Zn at the [1-100](11-23) STGB in hcp Ru (tilt axis [1-100], boundary plane (11-23)) (Ru substitutional site, 1.2 Å off the boundary plane, 1 solute/0.83 nm²) was studied in r²SCAN (remark: this method missed its lab check), where its solute segregation energy, referenced to a substitutional site in bulk Ru (negative values favour segregation) equals -0.64 eV.